First-principles data

Task: estimate the DD-RSH-CAM with spin-orbit coupling result for rhombohedral NaTlCl2 (space group No. 166).
Answer: calculated lowest direct band-to-band transition energy minus band gap in DD-RSH-CAM 0.81 eV

Task: estimate the DFT-r2SCAN result for trigonal Mn6Sn2B (space group No. 164).
Answer: rigidity modulus 42 GPa and modulus of elasticity in tension 107 GPa

Task: estimate the DFT-r2SCAN result for monoclinic yttrium oxytungstate (space group No. 8).
Answer: rigidity modulus 71.8 GPa and modulus of elasticity in tension 190 GPa

Q: What does r2SCAN+rVV10 give for trigonal CsP2N3F2 (space group No. 157)?
A: The calculated E_g is 5.51 eV.